formula, system, method, result
gaseous GaH3(NCMe)⁺, "doublet, cation of: (acetonitrile)trihydridogallium", ωB97X-D3(BJ), shortest Ga-H distance (center to ligand) 1.525 Å; longest Ga-H distance (center to ligand) 1.652 Å; Ga-N distance 1.990 Å; smallest H-Ga-H angle 60 degrees; largest H-Ga-H angle 134 degrees; smallest H-Ga-N angle 103 degrees
gaseous GaH3(OH2), name: aquatrihydridogallium, ωB97X-D3(BJ), shortest Ga-H distance (center to ligand) 1.567 Å; longest Ga-H distance (center to ligand) 1.578 Å; Ga-O distance 2.206 Å; smallest H-Ga-H angle 118 degrees; largest H-Ga-H angle 119 degrees; smallest H-Ga-O angle 94 degrees